compound & case & theory & remark & oxygen-17 quadrupolar coupling C_Q [MHz] \\
\hline
reduced-density amorphous InGaZnO$_4$ (ρ = 4.75 g cm⁻³) & O atom (bonded to 2 In and 1 Zn; 3.71 Å from the defect) at interstitial H (charge -1; as a hydroxyl; nearest metals Ga at 2.3 Å, In at 2.6 Å, Zn at 3.0 Å, Ga at 3.1 Å and In at 3.1 Å) & LAK on r2SCAN geometries & such values missed their lab check; a learned potential made the glass; metals trap two of the electrons, and in HSE06 such forms are almost never as stable as charge +1; the sign means little, as η is near 1 & -5.12 \\